First-principles data

[r2SCAN] near-interfacial oxygen vacancy in the SiO₂/GaN(11̄00) system, 0.7 Å into the amorphous SiO2 from interface 1, at a site bonded to 1 Ga + 1 Si (remark: one site in one model; shallow levels aren't counted): q(E_F = E_VBM), GaN = 1 e, equilibrium charge state with E_F at the conduction band edge of GaN = 0.00 e
[TASK] V_N–F complex near the Al₂SiO₅/GaN(0001) interface, 1.5 Å into the GaN from interface 1, the Ga face, (0001), of GaN against Al2SiO5 (remark: one site in one model; shallow levels aren't counted; its depth differs with its charge): q(E_F = E_VBM), GaN = 2 e, equilibrium charge state with E_F at the conduction band edge of GaN = 0.00 e